First-principles data

crystal, case, theory, remark, ground-state IAO charge of P [e]
HfO2/SiO2 on Si0.75Ge0.25(001) strained to Si, added P atom (bonded to 4 Si at 2.33 to 2.37 Å; 3.2 Å into the Si0.75Ge0.25 from the Si0.75Ge0.25/SiO2 interface at the channel's upper face) at P on Si's site with added H (charge 0; 1.9 Å into the Si0.75Ge0.25 from the Si0.75Ge0.25/SiO2 interface at the channel's upper face) in a stack, DFT-HSE06, one small model of the interface; the alloy is an ordered stand-in, -0.05